DFT results

At the LAK on r²SCAN geometries level, an O atom (bonded to 1 In, 1 Ga and 2 Zn; 2.46 Å from the defect) at interstitial H (charge -1; as H on metal; nearest metals Ga at 1.6 Å, Zn at 2.0 Å, In at 2.7 Å, Zn at 3.0 Å and Zn at 3.3 Å) in amorphous mixed oxide of indium, gallium and zinc in the atomic proportions 4:2:3 (remark: such values missed their lab check; a learned potential made the glass; usually not the lowest form at this charge) shows an electric quadrupole coupling constant C_Q of the O-17 nucleus of -2.45 MHz.
At the LAK on r²SCAN geometries level, an O atom (bonded to 4 In; 3.62 Å from the defect) at an O vacancy (charge +2; the missing O was bonded to 2 In and 2 Zn; nearest metals Zn at 1.8 Å, In at 2.3 Å, Zn at 2.9 Å, In at 2.9 Å and Zn at 3.2 Å) in amorphous mixed oxide of indium, gallium and zinc in the atomic proportions 2:1:2 (remark: such values missed their lab check; a learned potential made the glass) shows an electric quadrupole coupling constant C_Q of the O-17 nucleus of -2.14 MHz.
At the r²SCAN level, an O atom (bonded to 2 In and 2 Zn; 2.82 Å from the defect) at interstitial H (charge -1; as a hydroxyl; nearest metals Ga at 2.4 Å, Zn at 2.5 Å, Zn at 2.5 Å, In at 2.5 Å and Zn at 2.6 Å) in amorphous mixed oxide of indium, gallium and zinc in the atomic proportions 2:1:3 (remark: such values missed their lab check; a learned potential made the glass; it may ionize in a larger cell; metals trap two of the electrons, and in HSE06 such forms are almost never as stable as charge +1; includes a lasting rearrangement of the glass) shows an electric quadrupole coupling constant C_Q of the O-17 nucleus of 2.76 MHz and an EFG asymmetry parameter η of 0.34.
At the LAK on r²SCAN geometries level, an O atom (bonded to 1 In, 1 Ga and 1 Zn at 1.83 to 2.05 Å) (the higher in coupling of 2 such) in amorphous InGaZnO4 with a low mass density of 5.24 g cm⁻³ (defect-free, quenched sample 7) (remark: such values missed their lab check; a learned potential made the glass) shows an electric quadrupole coupling constant C_Q of the O-17 nucleus of 4.44 MHz.
According to r²SCAN, an O atom (bonded to 1 In and 2 Ga at 1.81 to 2.17 Å) in a-InGaO (In:Ga = 1:2) (defect-free, quenched sample 2) (remark: such values missed their lab check; a learned potential made the glass) has an electric quadrupole coupling constant C_Q of the O-17 nucleus of 5.73 MHz and an EFG asymmetry parameter η of 0.70.
At the LAK on r²SCAN geometries level, an O atom (bonded to 1 In and 4 Zn; to 1 In and 3 Zn without the defect; 3.06 Å from the defect) at an O vacancy holding one H (charge -1; as H on metal; the missing O was bonded to 3 In and 1 Zn; nearest metals In at 2.0 Å, In at 2.1 Å, Zn at 2.3 Å, In at 2.5 Å and Zn at 3.3 Å) in amorphous In-Ga-Zn oxide (In:Ga:Zn = 2:1:1) (remark: such values missed their lab check; a learned potential made the glass; it may ionize in a larger cell; metals trap two of the electrons, and in HSE06 such forms are almost never as stable as charge +1; includes a lasting rearrangement of the glass) shows an electric quadrupole coupling constant C_Q of the O-17 nucleus of 1.75 MHz.
At the r²SCAN level, an O atom (bonded to 1 In and 2 Ga; 2.73 Å from the defect) at interstitial H (charge -1; as H on metal; nearest metals In at 1.7 Å, Ga at 1.9 Å, Zn at 2.9 Å, Ga at 3.0 Å and Ga at 3.2 Å) in amorphous mixed oxide of indium, gallium and zinc in the atomic proportions 3:1:2 (remark: such values missed their lab check; a learned potential made the glass; usually not the lowest form at this charge) shows an electric quadrupole coupling constant C_Q of the O-17 nucleus of 6.34 MHz and an EFG asymmetry parameter η of 0.39.
At the HSE06 on r²SCAN geometries level, an O atom (bonded to 1 In and 3 Zn; 3.00 Å from the defect) at an O vacancy (charge 0; the missing O was bonded to 4 Zn; nearest metals Zn at 1.5 Å, Zn at 1.8 Å, Zn at 1.9 Å, Zn at 2.8 Å and Zn at 3.3 Å) in amorphous mixed oxide of indium, gallium and zinc in the atomic proportions 1:1:4 (remark: such values missed their lab check; a learned potential made the glass) shows an electric quadrupole coupling constant C_Q of the O-17 nucleus of 2.52 MHz.
At the HSE06 on r²SCAN geometries level, an O atom (bonded to 4 In; 3.97 Å from the defect) at an O vacancy (charge +2; the missing O was bonded to 4 In; nearest metals In at 2.1 Å, In at 2.4 Å, In at 2.5 Å, In at 2.6 Å and Zn at 3.7 Å) in amorphous In-Ga-Zn oxide (In:Ga:Zn = 5:1:3) (remark: such values missed their lab check; a learned potential made the glass; the sign means little, as η is near 1) shows an electric quadrupole coupling constant C_Q of the O-17 nucleus of -1.32 MHz.
At the r²SCAN level, an O atom (bonded to 2 In and 2 Ga; 3.67 Å from the defect) at an O vacancy holding two H (charge +2; as one H on metal and a hydroxyl; the missing O was bonded to 3 In and 1 Ga; nearest metals In at 2.1 Å, Ga at 2.1 Å, In at 2.4 Å, In at 2.6 Å and In at 3.3 Å) in a-InGaO (In:Ga = 2:1) (remark: such values missed their lab check; a learned potential made the glass) shows an electric quadrupole coupling constant C_Q of the O-17 nucleus of -1.73 MHz and an EFG asymmetry parameter η of 0.35.
According to HSE06 on r²SCAN geometries, an O atom (bonded to 3 Ga; 3.17 Å from the defect) at interstitial H (charge +1; as a hydroxyl; nearest metals In at 2.4 Å, Ga at 2.5 Å, Ga at 2.6 Å, Ga at 2.8 Å and Ga at 3.0 Å) in amorphous In-Ga-Zn oxide (In:Ga:Zn = 1:4:1) (remark: such values missed their lab check; a learned potential made the glass) has an electric quadrupole coupling constant C_Q of the O-17 nucleus of 6.08 MHz.
At the r²SCAN level, an O atom (bonded to 3 Zn; 3.31 Å from the defect) at an O vacancy (charge +2; the missing O was bonded to 4 Zn; nearest metals Zn at 2.4 Å, Zn at 2.5 Å, Zn at 2.5 Å, Zn at 2.6 Å and Zn at 2.8 Å) in a-InZnO (In:Zn = 1:3) (remark: such values missed their lab check; a learned potential made the glass; the sign means little, as η is near 1) shows an electric quadrupole coupling constant C_Q of the O-17 nucleus of -4.46 MHz and an EFG asymmetry parameter η of 0.99.